Computed values

We ran GAM on NbPt2Ni [No. 139] (remark: without LO-TO splitting) and found that its highest-frequency Γ mode without LO–TO splitting is 215 cm-1. When NdAuAl [No. 189] is calculated with PET-OMat-S (machine-learned potential) (remark: without LO-TO splitting), the highest-frequency Γ mode without LO–TO splitting is 238 cm-1. When Mg3Cu2In2 [No. 166] is calculated with GGA-PBEsol (remark: without LO-TO splitting), the highest-frequency Γ mode without LO–TO splitting is 279 cm-1. We ran GGA-PBEsol on MgTa2Pt4Zn [No. 166] (remark: without LO-TO splitting) and found that its highest-frequency Γ mode without LO–TO splitting is 337 cm-1.